crystal & symmetry & case & functional & remark & result \\
\hline
hexagonal La$_{2}$O$_{3}$ & - & N-Si pair ($\mathrm{N_{O}}$–$\mathrm{Si_{La}}$), charge +1, spin 1/2, on the O site with 6 La at a mean 2.73 Å, about Cs symmetry, nucleus: O with 4 La at 2.35 to 2.49 Å, 4.73 Å from the atom with the most spin & PBEsol on HSE06 geometries & this charge is never the stable one & a$_{iso}$(¹⁷O) -8.61 MHz; anisotropic part b of the ¹⁷O hyperfine interaction (A∥ = a$_{iso}$ + 2b) -4.88 MHz; e²qQ/h for ¹⁷O -0.62 MHz; N↑ − N↓ in the atom's Voronoi cell 0.032 electrons \\
homogeneous gas-phase silylation step ScBr$_{3}$ + SiH$_{2}$Cl$_{2}$ → Sc(SiHCl$_{2}$)Br$_{2}$ + HBr & - & - & ωB97X-D3(BJ) & a species has a lower isomer; an atom bridges the metal and another atom in the product & Sc-Si distance (new bond, first product) 2.61 Å; first-product Mayer bond order for the newly created Sc–Si bond 0.73; charge on Sc in the first product from Hirshfeld population analysis 0.43 e \\
BP & F-43m & Be_B at the (111) CTB, rotation twin, charge state -1, relative to the same bulk site on the lower-energy side of the polar boundary & r2SCAN (VASP) & not checked against measurements; uncertain by about 0.005 eV from the potential step across the fault & relative energy of the site in a hexagonally stacked layer 1.0 Å from the fault centre towards the anion-terminated face -0.026 eV; relative energy of the site with local cubic stacking 1.6 Å from the fault midplane on the cation-face side -0.050 eV; relative defect energy ΔE at a cubic (k) site 3.6 Å from the fault mid-plane towards the anion-polar face 0.052 eV; relative energy of the site with local cubic stacking 4.3 Å from the fault midplane on the cation-face side 0.005 eV; relative energy of the site with local cubic stacking 6.9 Å from the fault midplane on the cation-face side 0.001 eV \\
β-ZrF4(100) with one added ZrF4 unit & - & reaction Zr* + 4 F* + 3 iPrOH(g) → ZrF(OiPr)3(g) + 3 HF(g) at the added Zr atom (originally bonded to 6 F), 1.54 nm² cell & rev-vdW-DF2//r2SCAN+rVV10 & r2SCAN+rVV10 missed its lab check on which materials etch & ΔE$_{overall}$ per atom removed 2.51 eV \\